First-principles data

Q: What does ωB97X-D3(BJ) give for the gas-phase reaction CoCp2 + C6H5OH → Co(OC6H5)Cp + CpH (second reactant: a molecular model of a phenolic hydroxyl; surface modeled: an oxidised carbon mask, or a resist) (remark: a ground state's spin is unsure)?
A: The ΔrS(298 K, 1 bar) is 28.9 J/(mol K) and the vibrational zero-point term in ΔrH is -2.8 kJ mol⁻¹.

Q: What does ωB97X-D3(BJ) give for the gas-phase proton-transfer reaction VCl4 + N2H4 → V(NH2NH)Cl3 + HCl?
A: The ΔrS(298 K, 1 bar) is -8.3 J/(mol K) and the vibrational zero-point term in ΔrH is -10.0 kJ mol⁻¹.

Task: estimate the ωB97X-D3(BJ) result for the gas-phase insertion AlH(CH3)2 + GeH2 → AlH(GeH2CH3)(CH3).
Answer: ΔrS(298 K, 1 bar) -149.8 J/(mol K) and vibrational zero-point term in ΔrH 17.1 kJ mol⁻¹

Task: estimate the ωB97X-D3(BJ) result for the gas-phase proton-transfer reaction SiBr4 + CH3CH(CH3)OH → SiBr3OCH(CH3)2 + HBr.
Answer: ΔrS(298 K, 1 bar) -20.3 J/(mol K) and vibrational zero-point term in ΔrH -9.8 kJ mol⁻¹

Q: What does ωB97X-D3(BJ) give for GaH(CH3)2 + SiH4 → GaH2(CH3) + SiH3CH3 (gas-phase ligand exchange)?
A: The ΔrS(298 K, 1 bar) is 8.2 J/(mol K) and the vibrational zero-point term in ΔrH is 1.7 kJ mol⁻¹.

Task: estimate the ωB97X-D3(BJ) result for the gas-phase protolysis NiCl2 + CH3CH2OH → Ni(CH3CH2O)Cl + HCl.
Answer: ΔrS(298 K, 1 bar) 1.9 J/(mol K) and vibrational zero-point term in ΔrH -11.7 kJ mol⁻¹